formula, space group, system, functional, remark, result
GaZn2La3, Cmmm, "neutral Vac_La defect (next to 4 Ga and 4 Zn), 24-site supercell", HSE, -, mean density of states in a window of roughly ±0.4 eV centred on EF 0.819 states/eV per atom
PbAt2, R-3m, "sheet, 2 layers", r2SCAN+rVV10, -, average distance from each atom to its closest neighbor 3.317 Å; thickness between the outermost atoms 11.32 Å; average layer-to-layer distance 7.365 Å
Mo2Nb2O11, R-3m, -, rVV10, -, lowest optical phonon frequency at Γ (imaginary shown as negative) -27.94 cm-1
AlIn2ScN4, R3m, -, r²SCAN, -, E_form -0.8 eV/atom
PtSe2Br2, -, "neutral Vac_Br defect in a sheet, 20-site supercell", HISS, doubtful, valence band maximum below the vacuum level 7.0 eV
FeMn2Ge, F-43m, -, r²SCAN, -, mean density of states in a window of roughly ±0.2 eV centred on EF 0.578 states/eV per atom; Fermi-surface average of vF 3.682 10⁵ m/s; spin polarization near the Fermi level 8.22 %; maximum atom-resolved spin moment 3.398 Bohr magnetons
TiCdTeO6, P312, "neutral O_i defect, 27 atoms per supercell, pure elements as reference", SevenNet-l3i5 (machine-learned potential), -, ΔEf 1.8 eV
cubic rubidium magnesium chloride, -, -, SG4, -, calculated largest spacing between adjacent energy levels near the Fermi level 4.178 eV; calculated HOMO-LUMO gap 4.178 eV
(010)-oriented NaCs3Te4 surface, Immm, slab thickness = 12.9 Å, HSE, -, electron affinity 2.7 eV
AgTiZr, -, "(100)-oriented slab, thickness ≈ 9 Å", GGA-PBEsol, -, unit-cell parameter a 3.090 Å; lattice parameter b 11.66 Å; average distance from each atom to its closest neighbor 2.797 Å; thickness between the outermost atoms 7.954 Å
Pd2Au2Cu, C2/m, "(110) surface, 3.5 Å film", optB88-vdW, -, workfunction 4.8 eV
GaNaSi, P6_3/mmc, -, SevenNet-0 (machine-learned potential), -, elastic stiffness constant C44 7.65 GPa; ν_VRH 0.298; vL (polycrystal) 4.177 km/s; transverse elastic wave velocity in the polycrystal 2.242 km/s; elastic-constant Debye temperature TD 260.4 K
Sc8As4S3, C2/m, -, r²SCAN, -, unit-cell parameter a 10.64 Å; lattice parameter b 10.65 Å; c-axis length 7.509 Å
Hf2SSe3, P2/m, "Br_S defect, 1 out of 4", HSE06+D3(BJ), -, ΔE_sub 0.6 eV
GaCd2CuSe4, Pmn2_1, -, PET-OMAD-S+D3(BJ) (machine-learned potential), -, K0 63 GPa
VTiO4, C222_1, -, HSEsol, doubtful, calculated band-gap energy 1.3 eV
ZnRuBaP, P4/nmm, -, BEEF-vdW, doubtful: it includes the strain energy of another functional's geometry, E_form -0.6 eV/atom
Pt2FeTi, I4/mmm, -, HSE, -, net magnetic moment μ 0.8 Bohr magnetons per atom
CuHf6As2, P31m, "neutral Vac_As defect, 27 atoms per supercell, pure elements as reference", MACE-MPA-0 (machine-learned potential), -, ΔEf 4.0 eV
Al2RhRu, Fm-3m, -, LDA, -, calculated band-gap energy 0.0 eV
In3ZnBa, I4mm, -, r²SCAN, -, unit-cell parameter a 4.780 Å; c-axis length 12.00 Å; density ρ 6.627 g/cc; average distance from each atom to its closest neighbor 2.930 Å; shortest interatomic distance 2.692 Å
AlWMo4, C2/m, -, revTPSS, -, calculated band-gap energy 0.0 eV
(11-20)-oriented AgPtRu2 surface, R3m, slab thickness = 5.4 Å, GGA-PBEsol, -, workfunction 4.6 eV
Hf2Zr3N5, I4/mmm, "neutral Zr vacancy (site 1 of 2), 50-atom cell", r²SCAN, -, mean density of states in a window of roughly ±0.4 eV centred on EF 0.260 states/eV per atom